{"formula": "TiN(100) (clean surface)", "case": "reaction MoO2(acac)2 → C10H13MoO6* + H* (by C-H scission, on the surface's metal atoms; MoO2(acac)2 = bis(acetylacetonato)dioxomolybdenum) at a full inhibitor layer of aniline (bound by aniline → C6H6N* + ½ H2; 4.5 per nm²), less one molecule per cell,, 10 Pa gas pressure, 1.78 nm² cell", "xc": "transition-state theory on r²SCAN+rVV10", "remark": "not checked against measurements; assumes that the H is carried off; from a constrained structure, not a true saddle; its electronic state is in doubt; other bonds change too; with estimated vibrations", "lg(r_net / s⁻¹) per site, competing pathways excluded, T = 150 °C": -5.9, "lg(r_net / s⁻¹) per site, competing pathways excluded, T = 250 °C": -5.9, "lg(r_net / s⁻¹) per site, competing pathways excluded, T = 350 °C": -5.8}
{"formula": "clean Ru(0001)", "case": "reaction MoOCl4 → MoCl4* + O*, surface cell area 1.01 nm²", "xc": "r²SCAN+rVV10", "remark": "this method missed its lab check on barriers; a higher saddle may lie on the way; a lower path may exist", "apparent barrier (transition state vs. separated reactants) [eV]": -4.70, "largest step barrier relative to a minimum on the path [eV]": 0.18}
{"formula": "amorphous HfO2 with 6.7 OH per nm²", "case": "trimethylindium adsorbed on a full inhibitor layer of butanethiol (bound by BuSH + OH* → C4H9S* + H2O; 3.3 per nm²), less one molecule per cell,, 1.19 nm² cell", "xc": "transition-state theory on r²SCAN+rVV10", "remark": "not checked against measurements; one patch of a glass that a learned potential made; with estimated vibrations", "activation energy of non-dissociative desorption at 250 °C (Arrhenius) [eV]": 1.04, "log10(A_des / s⁻¹) for molecular desorption at 250 °C": 18.9, "150 °C rate constant for desorption as the intact molecule, as log10(k/s⁻¹)": 6.5, "250 °C rate constant for desorption as the intact molecule, as log10(k/s⁻¹)": 8.8, "350 °C rate constant for desorption as the intact molecule, as log10(k/s⁻¹)": 10.4}
{"formula": "methylated amorphous SiO2 (a model of SiOCH), with 2.8 Si-CH3 and 1.4 OH per nm²", "case": "reaction C4H11O3Si* + H2 → Si(nBu)(OH)3 + H* at a full inhibitor layer of butyltrihydroxysilane (bound by Si(nBu)(OH)3 → SiC4H11O3* + H*; 2.8 per nm²), 1.45 nm² cell", "xc": "HSE06-D3(BJ)//r²SCAN+rVV10", "remark": "r2SCAN+rVV10 missed its lab check on layers' densities and losses; one patch of a glass that a learned potential made; the slab may have a lower form", "Ea from the adsorbed state [eV]": 2.63, "apparent barrier (transition state vs. separated reactants) [eV]": 2.52, "reaction energy to the adsorbed products, relative to the separated reactants [eV]": 1.35, "reaction energy from the separated reactants to the separated products [eV]": 2.33, "product desorption energy [eV]": 0.97}
{"formula": "clean W(110)", "case": "reaction [C4H9S]* + Mo(NMe2)4 → NMe2* + [C4H9S]Mo(NMe2)3 (Mo(NMe2)4 = tetrakis(dimethylamido)molybdenum) at a full inhibitor layer of butanethiol (bound by BuSH → C4H9S* + ½ H2; 6.1 per nm²), 10 Pa gas pressure, 1.48 nm² cell", "xc": "transition-state theory on optB88-vdW//r²SCAN+rVV10", "remark": "not checked against measurements; a structure isn't fully relaxed; an inhibitor lifts off the surface, over an unknown barrier; from a constrained structure, not a true saddle; its electronic state is in doubt; the final products' energy is unknown; with estimated vibrations", "lg(r_net / s⁻¹) per site, competing pathways excluded, T = 150 °C": -94.5, "lg(r_net / s⁻¹) per site, competing pathways excluded, T = 250 °C": -77.7, "lg(r_net / s⁻¹) per site, competing pathways excluded, T = 350 °C": -66.2}
{"formula": "clean Cu(111)", "case": "reaction CoCp(CO)2 → Co(C5H5)(CO)* + CO* (CoCp(CO)2 = dicarbonyl(cyclopentadienyl)cobalt) at a full inhibitor layer of acetylacetone (enol) (bound by Hacac → C5H7O2* + ½ H2; 2.7 per nm²), less one molecule per cell,, 10 Pa gas pressure, 1.48 nm² cell", "xc": "transition-state theory on r²SCAN+rVV10", "remark": "not checked against measurements; an unconfirmed saddle; the inhibitors move aside, over an unknown barrier; the product can fall back, so it assumes a further step that takes 1 s; with estimated vibrations", "lg(r_net / s⁻¹) per site, competing pathways excluded, T = 150 °C": 2.5, "lg(r_net / s⁻¹) per site, competing pathways excluded, T = 250 °C": 0.5, "lg(r_net / s⁻¹) per site, competing pathways excluded, T = 350 °C": -1.7}
{"formula": "amorphous Si₃N₄ with 4.3×10¹⁴ cm⁻² NH₂ and 4.3×10¹⁴ cm⁻² NH", "case": "bis(cyclopentadienyl)dihydridomolybdenum adsorbed on a full inhibitor layer of acetic acid (bound by AcOH + NH2* → C2H3O2* + NH3; 4.3 per nm²), less one molecule per cell,, 10 Pa gas pressure, 1.16 nm² cell", "xc": "transition-state theory on optB88-vdW//r²SCAN+rVV10", "remark": "not checked against measurements; one patch of a glass that a learned potential made; the slab has a lower form; with estimated vibrations", "base-10 logarithm of the equilibrium fractional coverage of the intact adsorbate at 250 °C, without reactions": -3.9}